Simulation summary

At the r²SCAN level, Ni2SrSi3 (Cmcm) shows a bare Drude plasma energy of 2.31 eV, a lowest bare plasma energy over all polarisations of 1.78 eV, an energy of the lowest plasmon mode of 16.34 eV, a Q_LSP (−ε′/ε″) at 633 nm of 0.06, a solar-weighted absorptance of an optically thick sample of 44 % and a visible transmittance T_vis at a film thickness of 10 nm of 26 %. At the r²SCAN level, PbCaTeO6 (P312) shows an EFG V_zz (Te) of 2.82 ×10²¹ V/m², an EFG asymmetry parameter η at the Te site of 0.00, an EFG V_zz (O) of -10.7 ×10²¹ V/m², an EFG asymmetry parameter η at the O site of 0.92, an absolute value of eQV_zz/h at the oxygen nucleus of 6.62 MHz and a highest-frequency O NQR line of 1.77 MHz. At the r²SCAN level, K3AlO3 (C2/m) shows a dE_g/dP of 112 meV/GPa, a computed derivative of the band gap with respect to ln V of -4.96 eV, a computed slope of the minimum direct gap vs. ln(V/V_0) of -4.49 eV and a bulk modulus of 44.4 GPa. According to r²SCAN, Pd6AgSe8 (R-3) has an absorptive part of the interband relative permittivity at 0.5 eV of 42, an absorptive part of the interband relative permittivity at 0.75 eV of 29, an absorptive part of the interband relative permittivity at 1 eV of 32, an absorptive part of the interband relative permittivity at 1.25 eV of 28, an absorptive part of the interband relative permittivity at 1.5 eV of 23 and an absorptive part of the interband relative permittivity at 2 eV of 19. At the r²SCAN level, GaPtMgCa (C2/m) shows an EFG V_zz (Ca) of 3.09 ×10²¹ V/m², an EFG asymmetry parameter η at the Ca site of 0.92, an absolute value of eQV_zz/h at the calcium nucleus of 3.04 MHz, a highest-frequency Ca NQR line of 0.593 MHz, an EFG V_zz (Mg) of 1.85 ×10²¹ V/m² and an EFG asymmetry parameter η at the Mg site of 0.70. At the r²SCAN level, ZnCu2O4 (Fd-3m) shows an onset of opposite-spin states below the top of the valence band of 0.36 eV and an opposite-spin CBM relative to the overall CBM of 3.38 eV. According to r²SCAN, IrMg (C2/m) has a R(450 nm) of 59 %, a R(550 nm) of 54 %, a R(633 nm) of 53 % and a R(650 nm) of 53 %. According to r2SCAN+U, K2MnF6 (Fm-3m) has an average Bader charge of K of 0.91 e, an average Bader charge of Mn of 2.24 e and an average Bader charge of F of -0.68 e.